DFT results

Pb3In (110) (#221) | r²SCAN+rVV10 | surface formation energy 0.51 J/m^2
Cu2La3Si4 (#189) | DFT (r2SCAN) | maximum local magnetic moment 0.09 μB | magnetisation μ_0M 0.06 T | absolute DOS spin polarization at E_F 46 % | energy of the lowest non-ferromagnetic order relative to the ferromagnetic state 20 meV per magnetic atom
TlBiP2O8 (#12) | r²SCAN+rVV10 | calculated bandgap 2.83 eV
CaO | r²SCAN+rVV10 | enthalpy of formation -3.28 eV atom⁻¹; vs measured: formation enthalpy -635.5 kJ/mol (298.15 K)
ZnGa2O4 (R3m) | evGW0 | calculated bandgap 4.76 eV
Al2Pt2LiNa (#164) | r²SCAN+rVV10 | density ρ 8.81 g/cm³ | cohesive energy per atom 4.41 eV atom⁻¹ | D(E_F) 0.295 per eV per atom
AlTlF6 (#14) | r²SCAN+rVV10 | volume per atom 12.7 Å³/atom
Rb3K5Nb8N16 (P1) | DFT (r2SCAN) | density ρ 3.88 g/cm³ | formation energy ΔE_cp relative to the most competing phases 7 meV atom⁻¹ | cohesive energy per atom 5.20 eV atom⁻¹
Rh3Nb2Li2 (#139) | r²SCAN+rVV10 | volume per atom 14.8 Å³/atom
BiNaF4 (#123) | DFT (r2SCAN) | enthalpy of formation -2.75 eV atom⁻¹
ScPd2Tl (Fm-3m), (110) surface | r²SCAN+rVV10 | surface formation energy 1.36 J/m^2
HfN/2.6 nm HfO2/0.5 nm SiO2 gate stack whose O layer contains 1 C and 2 N, whose contact layer contains 3 Ga and whose second atomic layer contains 3 C and 1 vacancy site(s) | PBEsol interface line-up with HSE06 oxide band edges | effective work function 4.12 eV